formula & case & theory & remark & ground-state IAO charge of Ga [e] \\
\hline
Si$_3$N$_4$/GaN stack with interfaces on the polar GaN faces & Ga atom (bonded to 3 N at 1.92 to 1.93 Å; 2.0 Å from the defect's centre; 5.9 Å into the GaN from the interface at the Ga face (0001) of GaN) at an N vacancy (charge +1; 6.0 Å into the GaN from the interface at the N face (000-1) of GaN) in a stack & HSE06 & one small model of the interface & 0.71 \\